[vdW-DF2] Ca2PbSnO6, (010) film, about 12 Å thick (on the ordered crystal's own axes), with S for the outermost O: CBM depth below vacuum = 5.85 eV